compound, system, functional, remark, "infrared intensity (per cell, field normal to the surface) [km/mol]"
α-cristobalite SiO2(101) surface with 4.9 single silanol groups per nm², "band of the Si-O stretch of OH bonded to Hf and Si (one mode per cell) at the reacting site after the step O-HfI3* + H2O → O-HfI2(OH)* + HI (earlier: HfI4 binds at O-H and loses I as HI), 1.6 nm² cell", rev-vdW-DF2, "not checked against measurements; the product may have lower forms; less sure, as it couples to atoms that were held", 34